Compound	System	Functional	Remark	Relative contribution of the named vibration to the band [%]
amorphous SiO2 surface model (OH coverage = 4.1 nm⁻²)	band of the antisymmetric Hf-Cl stretch of Cl bonded to Hf (one mode per cell) at the reacting site before the step O-H* + O-HfCl3* → (O)2HfCl2* + HCl (earlier: HfCl4 binds at O-H and loses Cl as HCl), 1.5 nm² cell	r2SCAN+rVV10	one small patch, and a learned potential made the glass; less sure, as it couples to atoms that were held	80
otherwise H-covered Si(001)-2×1	band of the wag of BH2 bonded to Ge and Si (mixed with the bend of SiH bonded to B and two Si; the higher in wavenumber of 2 such; one mode per cell) at the reacting site after the step BH3(g) → BH2* + H* (at the two atoms of one dimer (bare Si and bare Ge)), 2.4 nm² cell	r2SCAN+rVV10	the product may have lower forms	72
HfO2(-111) (monoclinic, hydroxylated, terminal OH 2.3/nm², bridging OH 2.3/nm²)	band of the bend of OH bonded to Hf (one mode per cell) at the reacting site before the step (O)2HfCl2* + H2O → (O)2HfCl(OH)* + HCl (earlier: HfCl4 binds at O-H and loses Cl as HCl, then the grafted group loses Cl as HCl to another O-H), 1.3 nm² cell	r2SCAN+rVV10	-	74
β-Si3N4(0001) with 6.0 NH2/nm² and 6.0 NH/nm²	band of the skeletal bend at C bonded to three C and Hf (mixed with the skeletal bend at CH bonded to two C and Hf; the lower in wavenumber of 2 such; 4 modes per cell) at the reacting site after the step N-H* + Hf(MeCp)2Me(OMe) → N-Hf(MeCp)2(OMe)* + CH4, 1.5 nm² cell	r2SCAN+rVV10	the product may have lower forms; less sure, as it couples to atoms that were held	35